AM05 predicts that Pt2Ni6Ge3Si5 (space group Pm) has a density of states within about 0.4 eV of the Fermi level of 0.321 states/eV per atom.
r2SCAN predicts that indium at the cadmium position (In_Cd) in CdNa₆Ge₂ (space group No. 12) (1-in-4 replacement) has a density of states within about 0.4 eV of the Fermi level of 0.192 states/eV per atom.
PBEsol predicts that Hf₃O (space group No. 167) has a density of states within about 0.4 eV of the Fermi level of 0.453 states/eV per atom.
BLYP gives a neutral Ar interstitial in Hf6PdGa2 (space group P-62m) (27-atom cell) a density of states within about 0.4 eV of the Fermi level of 0.811 states/eV per atom.